r2SCAN run on AlZnCu₄Hf₂ in P3̄m1 finished: volume = 14.9 Å³/atom
r2SCAN run on LaAgSbF in P4/nmm finished: volume = 21.4 Å³/atom
r2SCAN+U run on NiSr₂SbO₆ in C2/m finished: volume = 12.2 Å³/atom
r2SCAN run on In₂CuS₄ in Imma finished: volume = 21.4 Å³/atom
r2SCAN run on Co₃Ge in P6₃/mmc finished: volume = 11.3 Å³/atom
r2SCAN run on NiNbGe in I4/mmm finished: volume = 14.3 Å³/atom
r2SCAN+rVV10 run on KPb2NpBr8 in P2/m finished: volume = 36.7 Å³/atom
r2SCAN run on Pt₂FeZr₅ in Pbam finished: volume = 19.8 Å³/atom
r2SCAN run on Rb3BiPa2O9 in P-3m1 finished: volume = 16.2 Å³/atom
r2SCAN run on InMg₂Ca₆ in P3̄m1 finished: volume = 34.0 Å³/atom
r2SCAN+rVV10 run on CrFeTe₄ in P2/m finished: volume = 25.5 Å³/atom
r2SCAN run on SnFe₃Hf₂ in P6₃/mmc finished: volume = 16.0 Å³/atom